* HfV8MoW2 in P3m1: TM (remark: doubtful: it includes the strain energy of another functional's geometry) energy relative to the composition-weighted average of HfV₈W₃ and HfV₈Mo₃ in their P3m1 forms 0.685 meV per atom